shorted FeCAP made of (001)-oriented Pca21 Hf0.5Zr0.5O2 and Mo(110) electrodes, t = 8 cation planes, ordered alloy, bcc Mo lattice-matched to the film by strain, abrupt single-domain model, P counted from cubic fluorite and pointing bottom to top, interstitial H between planes 3 and 4 (cation planes, from the bottom), one per 79 Å² of interface, uncharged cell
functional: PBEsol on r2SCAN+rVV10 geometries
remark: not checked against measurements
defect formation energy of the additional H, from H2 at 0 K, without corrections: 1.02 eV

amorphous In-Ga-Zn-O (In:Ga:Zn = 2:3:1), O atom (bonded to 1 Ga and 2 Zn; 3.86 Å from the defect) at interstitial H (charge -1; as H on metal; nearest metals In at 2.0 Å, In at 2.0 Å, Ga at 2.6 Å, Zn at 3.2 Å and In at 3.3 Å)
functional: r2SCAN
remark: such values missed their lab check; a learned potential made the glass; usually not the lowest form at this charge
C_Q(¹⁷O): 4.71 MHz
EFG asymmetry parameter η: 0.62

gaseous SiOFBr, name: bromofluorooxosilicon
functional: binary-encounter-Bethe (BEB) theory on G0W0 levels//ωB97X-D3(BJ)
remark: not checked against measurements
Maxwellian electron-impact ionization rate coefficient at Te = 2 eV: 1.1e-16 m³/s
Maxwellian electron-impact ionization rate coefficient at Te = 3 eV: 1.2e-15 m³/s
Maxwellian electron-impact ionization rate coefficient at Te = 5 eV: 9.3e-15 m³/s
Maxwellian electron-impact ionization rate coefficient at Te = 10 eV: 5.4e-14 m³/s

diamond-cubic Ge (Fd-3m), Cd on Ge's site, at the measured lattice, charge 0, spin 1, about C3v symmetry, nucleus: Ge with 3 Ge at 2.41 to 2.44 Å and 1 Cd at 2.57 Å, with the most spin, mean of 3 alike
functional: HSE06
remark: probably depends on the cell's size; sensitive to the k-mesh; the isotropic part lacks core polarization
⁷³Ge Fermi contact hyperfine interaction: -10.3 MHz
uniaxial part (A∥ − A_iso)/2 of the Ge-73 hyperfine tensor: -5.17 MHz

monoclinic zirconium oxide, substitutional Co on the Zr site, charge +1, spin 2, about C1 symmetry, nucleus: Co with 6 O at 1.73 to 2.19 Å, part of the defect and with the most spin
functional: HSE06
remark: not checked against measurements; a lower, rearranged state exists; the ground state is unsure
CQ(⁵⁹Co): 144 MHz
EFG asymmetry parameter η: 0.53

interstitial hydrogen in amorphous Ga2O3, 180-atom model no. 6, EF = E_CBM, chemical potential from ½H2
functional: HSE06
remark: a learned potential made the glass; not checked against measurements; includes a lasting rearrangement of the glass
formation energy of a hydroxyl with two nearby trapped electrons at the most stable site in charge state -1: -0.17 eV

As on Ga's site near the interface of Al2O3 on As-terminated In0.5Ga0.5As(001), 5.5 Å into the In0.5Ga0.5As from interface 1, the upper As-terminated (001) face of In0.5Ga0.5As against Al2O3
functional: HSE06
remark: one site in one model; this method missed its lab check
Fermi level position above the In0.5Ga0.5As VBM where the stable charge state changes between +2 and +1: 0.08 eV
Fermi level position above the In0.5Ga0.5As VBM where the stable charge state changes between +1 and 0: 0.23 eV

dissociative electron capture by CF3CHFCF3 in the gas phase giving CF3CHF + CF3⁻, parent molecule: 1,1,1,2,3,3,3-heptafluoropropane
functional: CCSD(T)//ωB97X-D3(BJ)
remark: not checked against measurements
thermochemical threshold at 0 K: 2.25 eV

IrSi (Pnma), Ca on Ir's site
functional: RPBE on r2SCAN geometries
remark: not checked against measurements
solution energy of Ca relative to bulk Ca and bulk Ir: 1.89 eV

the gas-phase reaction Hf(N(CH3)2)3Cp + Si(NH2)4 → Hf(N(CH3)2)3(NH2) + Si(NH2)3(cyclo[CHCHCHCHCH]), second reactant: a molecular model of an amino group; surface modeled: silicon nitride
functional: PBE0-D3(BJ)//ωB97X-D3(BJ)
remark: not checked against measurements; the saddle lies below the separated products; another of the model's groups binds in the highest saddle, which may lie too low
Δ‡H at 298 K (singlet PES, referenced to separated reactants): 69.6 kJ mol⁻¹

corundum (aluminium oxide), defect pair of substitutional C on the O site and interstitial H, net spin moment: 0 μB for charge +3, 1 μB for charge +2, metastable defect configuration for charge +2
functional: DD-r2SCAN + one-dimensional multiphonon theory with HSE06 coupling
remark: it has rearranged away from the named sites; one charge is never the lowest (negative U); the carrier changes its orbital on the way; one vibration describes it poorly; from an extrapolated curve; such values missed their lab check badly, and real capture can be far faster
electron capture cross section by direct multiphonon emission at room temperature for the defect in charge state +3: 1.6e-15 cm²

Mo(CH2CHCH2)Cp(CO)2 adsorbed on Mo(111)
functional: detailed balance with unit sticking on RPBE//rev-vdW-DF2
remark: the same calculation in rev-vdW-DF2 missed its lab check on binding energies; some starts fell apart, so it may be short-lived
log10 of the rate constant for desorption in s⁻¹ at 200 °C: -2.4
log10 of the rate constant for desorption in s⁻¹ at 300 °C: 1.7
log10 of the rate constant for desorption in s⁻¹ at 400 °C: 4.5

conversion of aqueous [Zn(H2O)6]²⁺ to [Zn(C6H8N3O2)(H2O)3]⁺ with uptake of one C6H8N3O2⁻ and loss of 3 H2O, ligand, in any protonation state: L-histidinate
functional: ωB97M-V/SMD//B3LYP-D4 with no outer waters
remark: this method missed its lab check; the method's mean absolute error on like measurements is 9.3 log units
binding constant expressed as log10 K at 25 °C: 18.1
standard reaction Gibbs energy at 25 °C: -103.5 kJ mol⁻¹

Si0.5Ge0.5(100)-(2×1), with one Cl on each dimer atom, etch step (*Ge)SiCl3 + Cl(g) → *Ge• + SiCl4(g) (Cl• breaking the last Si-Ge back bond, from the Si side; once the site has reacted with 2 Cl2), at a site where one Si atom starts bonded to Cl at 2.07, Cl at 2.07, Cl at 2.09, Cl at 2.68, Ge at 2.55 Å, 1.22 nm² cell
functional: transition-state theory on HSE06-D3(BJ)//r2SCAN+rVV10 with a ωB97M-V cluster correction
remark: r2SCAN+rVV10 missed its lab check on barriers; includes the strain of a crowded layer; one random arrangement of the alloy; semilocal DFT tends to lower or remove radicals' barriers; without the halogen atom's spin-orbit coupling
log10 of the reaction rate per free site (s⁻¹) from the gas at 1 Torr and 25 °C: -3.3
log10 of the reaction rate per free site (s⁻¹) from the gas at 1 Torr and 250 °C: 0.0
log10 of the reaction rate per free site (s⁻¹) from the gas at 1 Torr and 600 °C: 1.8

amorphous ternary oxide containing indium and gallium in a mole ratio of 3 to 1, In atom (bonded to 6 O; 2.65 Å from the defect) at interstitial H (charge -1; as a hydroxyl; nearest metals In at 2.3 Å, In at 2.4 Å, In at 2.7 Å, In at 2.9 Å and In at 2.9 Å)
functional: r2SCAN
remark: such values missed their lab check, which had only other elements; a learned potential made the glass; metals trap two of the electrons, and in HSE06 such forms are almost never as stable as charge +1
¹¹⁵In quadrupolar coupling constant C_Q: -98 MHz
EFG asymmetry parameter η: 0.61

ZrCp(NMe2)3 adsorbed on GaN(0001), with NH2 on three in four of the top Ga atoms and NH3 on the rest, not dissociated, surface concentration 0.95E14 cm-2
functional: r2SCAN+rVV10
remark: the slab has an unscreened polarization field
total Bader charge summed over the adsorbate atoms, net of nuclear charge: -0.01 e
vacuum-level change caused by the adsorbate: -0.12 eV

Al3V (vanadium trialuminide) (I4/mmm), jump of one host V atom into a neighboring V vacancy, 3.75 Å hop along (-1, 0, 0) in fractional coordinates, D0_22 phase
functional: r2SCAN + a wind-force scattering model
remark: this method missed its lab check; the scattering model may not suit this case; may be far off, as the crystal has few carriers; rough, as the atom's moment jumps along the path; the functionals differ widely; not relaxed in its magnetic state; the calculated sign isn't robust; its sign is often wrong in transition metals
electron-wind coefficient K = Z*_wind ρ for current along the jump (negative for a push along the electron flow): -109 μΩ cm

GeS2 (amorphous), one triplet O2 molecule, in the limiting constriction of one cell, whose centre lies 2.42 Å from the nearest atom of the undistorted network, shortest contact 2.88 Å for O···S
functional: r2SCAN on r2SCAN+rVV10 geometries
remark: not checked against measurements; a learned potential made the glass; the search can miss sites where the gas takes an electron or reacts; one of the path's saddles is unconfirmed, so the barrier may be too low
permeation energy barrier ΔE_perm (top of the easiest pathway through the glass, with the free gas as zero): 0.61 eV
migration barrier from the lowest-energy site to the highest saddle point on the most favorable path through the glass: 0.66 eV

bare hexagonal La2O3(0001), reaction La* + NbCl5(g) → [1 Nb in La's place, with 2 Cl adsorbed]* + LaCl3(g) at a top La atom (originally bonded to 6 O), 1.20 nm² cell
functional: rev-vdW-DF2//r2SCAN+rVV10
remark: not checked against measurements
energy change of the conversion reaction: -2.77 eV

amorphous In-Ga-Zn-O (In:Ga:Zn = 1:3:6), O atom (bonded to 3 Ga at 1.85 to 1.93 Å), undefected host, quenched structure no. 7
functional: r2SCAN with semicore states
remark: such values missed their lab check; a learned potential made the glass
C_Q(¹⁷O): 5.50 MHz

the aqueous cleavage of the Si-N bond of SiF3-N(SiH3)2 (a cluster model of silicon nitride) by H3PO4, no further explicit waters, etchant at 1 mol/L, associative path
functional: ωB97M-V/SMD//B3LYP-D4
remark: this method missed its lab check; ωB97M-V's Si-N barriers are far below those from measured etch rates
activation free energy at 25 °C (largest rise from the reactants or any earlier minimum): 44.2 kJ mol⁻¹
log10(k_Eyring/s⁻¹) per bond at 25 °C with 1 mol/L etchant: 5.0
log_10 of the per-bond second-order Eyring rate constant (M⁻¹ s⁻¹) at 25 °C in the dilute limit: 5.0

amorphous ternary oxide containing indium and gallium in a mole ratio of 2 to 1, O atom (bonded to 4 In and 1 Ga at 2.22 to 2.39 Å), undefected host, quenched structure no. 7
functional: r2SCAN with semicore states
remark: such values missed their lab check; a learned potential made the glass
C_Q(¹⁷O): 2.14 MHz

strontium-doped HfO2 in the polar Pca2_1 phase, Sr on 3.12% of cation sites with compensating V_O on 1.56% of O sites, (001) film, εxx = εyy = +2%, single SQS cell (Hf31SrO63), lowest unconstrained switching pathway found, 32 f.u. switched
functional: r2SCAN
remark: not checked against measurements; the path passes a structure below both polar states; its saddle is one of uniform reversal
energy barrier to polarisation reversal, ΔEb: 13.4 meV per formula unit

CH3CH(CH3)OH* → CH3CH(CH3)O* + H* on Cp-precovered Ru(0001) (1.9 Cp/nm²), lateral cell area: 1.59 nm²
functional: rev-vdW-DF2
remark: this method missed its lab check on clean surfaces' barriers; any barrier to entering the layer is left out
transition-state energy referenced to the vapor-phase reactant: -0.15 eV